DFT results

Calculations on KCaTiBr6 (space group C2/c) with r²SCAN+U+rVV10 shifted to the HSE06 gap yield a refractive index (589 nm, 25° from c) of 1.83, a refractive index at 589 nm in a direction 25° from the a axis of 1.85 and a refractive index at 589 nm for light polarized along b of 1.87.

Calculations on wurtzite MgO with r²SCAN shifted to the HSE06 gap yield an ordinary refractive index at 589 nm of 1.65 and a refractive index along the c axis at 589 nm of 1.66. Measurements on MgO (Fm-3m) find a refractive index of 1.7 (approximate). Measurements on MgO (periclase, Fm-3m) find a refractive index of 1.735 (at 589 nm).

With r²SCAN shifted to the HSE06 gap, we obtain for YO (space group Pmmn) a n (E ∥ a, λ = 589 nm) of 2.11, a refractive index at 589 nm for light polarized along b of 3.09 and a refractive index along the c axis at 589 nm of 2.38.

With r²SCAN shifted to the HSE06 gap, we obtain for Na<sub>2</sub>CuAuF<sub>8</sub> (space group P-1) a refractive index (589 nm, 47° from c) of 1.41, a refractive index at 589 nm in a direction 38° from the a axis of 1.70 and a real part of the refractive index at 589 nm with the electric field 45° off the b axis of 1.72.

Calculations on Na2ZrBr6 (space group R-3) with r²SCAN+rVV10 shifted to the HSE06 gap yield an ordinary refractive index at 589 nm of 1.98 and a refractive index along the c axis at 589 nm of 1.99.

Calculations on TlSr<sub>2</sub>IO<sub>6</sub> (space group R3) with r²SCAN shifted to the HSE06 gap yield an ordinary refractive index at 589 nm of 2.00 and a refractive index along the c axis at 589 nm of 1.97.

With r²SCAN+rVV10 shifted to the HSE06 gap, we obtain for C<sub>12</sub>H<sub>9</sub>NO<sub>4</sub>S<sub>2</sub> (space group P-1) a refractive index (589 nm, 46° from c) of 1.71, a refractive index at 589 nm in a direction 45° from the a axis of 1.90 and a real part of the refractive index at 589 nm with the electric field 7° off the b axis of 1.94.

Calculations on layered perovskite K<sub>2</sub>SrTa<sub>2</sub>O<sub>7</sub> with r²SCAN shifted to the HSE06 gap yield an ordinary refractive index at 589 nm of 1.96 and a refractive index along the c axis at 589 nm of 2.01.

With r²SCAN shifted to the HSE06 gap, we obtain for PaVO<sub>5</sub> (space group C2/c) a refractive index at 589 nm for light polarized along b of 2.01, an index of refraction for 589 nm light polarized perpendicular to the bc-plane of 2.08 and a refractive index along the c axis at 589 nm of 2.10.

With r²SCAN shifted to the HSE06 gap, we obtain for LaZrTa<sub>3</sub>O<sub>11</sub> (space group C2) a refractive index at 589 nm for light polarized along b of 2.12, a n (E ∥ a, λ = 589 nm) of 2.13 and a refractive index along the c axis at 589 nm of 2.14.

With r²SCAN shifted to the HSE06 gap + spin-orbit coupling, we obtain for K<sub>3</sub>AcBi<sub>2</sub>S<sub>6</sub> (space group C2/m) a refractive index n for 589 nm light polarised normal to (001) of 2.68, a refractive index at 589 nm for light polarized along b of 3.00 and a n (E ∥ a, λ = 589 nm) of 3.00.

Calculations on MgCrO<sub>3</sub> (space group P-1) with r²SCAN+U shifted to the HSE06 gap yield a real part of the refractive index at 589 nm with the electric field 70° off the b axis of 2.12, a real part of the refractive index at 589 nm with the electric field 33° off the b axis of 2.49 and a refractive index at 589 nm in a direction 26° from the a axis of 2.60.

Calculations on NaLi<sub>3</sub>Pa<sub>2</sub>Te<sub>6</sub> (space group C2/m) with r²SCAN+rVV10 shifted to the HSE06 gap yield a refractive index (589 nm, 9° from c) of 2.85, a refractive index at 589 nm in a direction 26° from the a axis of 3.01 and a real part of the refractive index at 589 nm with the electric field 16° off the b axis of 3.03.

With r²SCAN+rVV10 shifted to the HSE06 gap, we obtain for FrHo<sub>5</sub>S<sub>8</sub> (space group C2/m) a refractive index (589 nm, 18° from c) of 2.34, a refractive index at 589 nm in a direction 32° from the a axis of 2.41 and a refractive index at 589 nm for light polarized along b of 2.46.

With r²SCAN+rVV10 shifted to the HSE06 gap, we obtain for TbErGeBr<sub>2</sub> (space group P3m1) an ordinary refractive index at 589 nm of 2.40 and a refractive index along the c axis at 589 nm of 3.11.

With r²SCAN shifted to the HSE06 gap, we obtain for caesium fluorochromate (space group Cc) a refractive index (589 nm, 59° from c) of 1.72, a refractive index at 589 nm for light polarized along b of 1.83 and a refractive index at 589 nm in a direction 31° from the a axis of 1.91.